First-principles data

When CsCl-type CaPd(110) (12.3 Å thick) is calculated with r²SCAN+D3(BJ)-ATM, the surface energy γ is 0.95 J/m2.

When the (110) surface of RbScO2 in I-42d (6.3 Å film) is calculated with r²SCAN+D3(BJ), the surface energy γ is 1.18 J/m2.

When Nb3W2Mo(110) in P4mm (4.5 Å thick) is calculated with PET-OMAD-S (machine-learned potential), the surface energy γ is 2.70 J/m2.

We ran LDA on Sr3Cd2P4(010) in C2/m (4.3 Å thick) (remark: doubtful: it includes the strain energy of another functional's geometry) and found that its surface energy γ is 0.95 J/m2.

When Si4C3Sn(11-20) in R3m (5.0 Å thick) is calculated with PBEsol, the surface energy γ is 1.47 J/m2.

We ran r²SCAN+SOC on K2Li2ThS4(010) in C2/m (6.2 Å thick) (remark: doubtful: it includes the strain energy of another functional's geometry) and found that its surface energy γ is 0.76 J/m2.

We ran PBEsol on BaMgPt2Al(100) in I-4m2 (8.6 Å thick) and found that its surface energy γ is 1.01 J/m2.

When the (100) surface of Co2Ni3Cu2 in I4mm (3.7 Å film) is calculated with PET-OMat-S (machine-learned potential), the surface energy γ is 2.26 J/m2.

When the (010) face of Li2ZrO3 (lithium zirconate) in Cmmm (9.5 Å thick) is calculated with LDA, the surface energy γ is 0.80 J/m2.

We ran PBEsol on RhNiCuZn(110) in F-43m (4.1 Å thick) and found that its surface energy γ is 1.86 J/m2.

We ran HSE06 on La5Ag4Cu(101) in P4/mmm (3.6 Å thick) (remark: doubtful: it includes the strain energy of another functional's geometry) and found that its surface energy γ is 1.03 J/m2.

We ran SevenNet-0 (machine-learned potential) on Hf6Zn7(10-11) in R-3m (13.3 Å thick) and found that its surface energy γ is 1.61 J/m2.

We ran r2SCAN on ordered Ba0.5Ca0.5Au(110) in P4/mmm (8.0 Å thick) and found that its surface energy γ is 0.56 J/m2.

We ran r²SCAN+D4 on the (010) surface of BaSr4O5 in C2/m (7.3 Å film) and found that its surface energy γ is 1.18 J/m2.

We ran PBEsol on Fr2TaOCl5(100) in I4mm (7.1 Å thick) and found that its surface energy γ is 0.08 J/m2.

When the (100) face of Cs2UO4 (cesium uranate) in I4/mmm (10.9 Å thick) is calculated with r2SCAN, the surface energy γ is 0.53 J/m2.